Calculated properties

HISS predicts that an H-decorated O vacancy near the interface of Al2O3 with 4H-SiC(0001) (depth 0.8 Å from interface 1 into amorphous Al2O3, 4H-SiC Si face (0001)) (remark: one site in one model; one charge is only metastable; the glass itself may hold the carrier; the same calculation in HSE06 missed its lab check) has a +1/0 trap level above the valence band edge of 4H-SiC of 3.90 eV.
DD-PBE0 on HSE06 geometries gives a Ga dopant on a Hf site paired with a W dopant on a Hf site (Ga_Hf–W_Hf) in ordered Hf0.5Zr0.5O2 (Pc, #7) (polar orthorhombic phase, Hf and Zr in alternate (001) planes, charge 0, spin 1/2, about C1 symmetry, nucleus: W with 7 O at 1.89 to 2.28 Å, part of the defect and with the most spin) (remark: transition-metal guests' couplings missed their lab check; much of the isotropic part may be the PAW potential's error; the PAW potential made test molecules' isotropic parts too large; the orbital term is left out, and may be large; the isotropic part lacks core polarization) a ¹⁸³W Fermi contact coupling a_iso of -195 MHz.
optB86b-vdW on r2SCAN geometries predicts that vacancy-assisted Mo migration in hafnium carbide (Fm-3m, #225) (replacing hafnium, with a hafnium-site vacancy as its partner) (remark: not checked against measurements; a lower path may be missing; activation energies built on it missed their lab check) has an activation energy for migration in three dimensions of 5.71 eV and an E_saddle,max (solute hops) − E_min (solute–vacancy pair) of 5.71 eV.
r2SCAN ΔSCF on r2SCAN+rVV10 geometries predicts that a surface Rh atom (bonded to 9 Rh, and to C of the adsorbate; level with the adsorbate-free surface's top heavy atom; one of 6 alike) beside the adsorbed product of the step AlMe2* → AlMe* + Me* (earlier: AlMe3 monomer dissociates at its bond to Me) on bare Rh(111) (coverage 1.01 per nm²) (remark: its lab check passed, but had no case like this; the product may have lower forms) has an EB(Rh 3d5/2) (EF = 0, calibrated to one experimental line) of 306.97 eV, a Rh 3d5/2 binding energy shift relative to the substrate peak of -0.25 eV, an initial-state component of the Rh 3d5/2 binding energy shift with respect to the substrate line of -0.31 eV and a ΔBE_final(Rh 3d5/2) vs. substrate peak of 0.06 eV.
a mean-field microkinetic model on r2SCAN+rVV10//rev-vdW-DF2 (worse than guessing on published processes) gives thermal ALD of CuAl2 on Al/Cu-terminated θ-CuAl2(101) from [CuCl]3, then Al(N(CH3)2)3, then H2 (doses: 10 Pa for 2 s then 100 Pa for 10 s then 100 Pa for 10 s, with 5 s purges) (remark: this model missed its lab check; growth may be false or begin too cold, as the functionals may put it too far downhill; growth from the precursor alone may be false; saturation is unsure, as dense layers rebuild the surface; unlimited, CVD-like growth from an endless supply of gas, off the film's composition; the amount may depend on the film's assumed reach; the co-reactant alone keeps depositing its own metal) a net Al atom uptake per ALD cycle at 300 °C of 22 atoms/nm², a net Cu atom uptake per ALD cycle at 300 °C of 34 atoms/nm², a net Al atom uptake per ALD cycle at 400 °C of 2300 atoms/nm² and a net Cu atom uptake per ALD cycle at 400 °C of 92 atoms/nm².
rev-vdW-DF2 gives the elementary step Al(C2H5)2Cl* → Al(C2H5)2* + Cl* at the Al/Ru-terminated (110) surface of RuAl (remark: this method puts whole depositions too far uphill) a ΔE of reaction with adsorbates at infinite separation of 0.12 eV.
r2SCAN+rVV10 predicts that a loss peak (mostly the antisymmetric C-H stretch of CH3 bonded to N) in the infrared difference spectrum (after less before, reacting groups only, field normal to the surface, 20 cm-1 line width) of the step O-H* + (O)2Hf(C5H5)(NMe2)* → (O)3Hf(C5H5)* + HNMe2 (earlier: HfCp(NMe2)3 binds at O-H and loses NMe2 as HNMe2, then the grafted group loses NMe2 as HNMe2 to another O-H) on a-SiO2 with 4.1 surface OH sites per nm² (cell area 1.5 nm²) (remark: such values missed their lab check in r2SCAN+rVV10; one small patch, and a learned potential made the glass; the product may have lower forms) has a harmonic wavenumber of 3008 cm-1.
B2GP-PLYP-D3(BJ)//ωB97X-D3(BJ) gives the gas-phase dissociative electron attachment e⁻ + Co(C2Me2)(CO)2(NO) → Co(C2Me2)(CO)2 + NO⁻ (C2Me2: 2-butyne) (remark: not checked against measurements; spin-contaminated) a thermochemical threshold Eth(0 K) of 0.51 eV.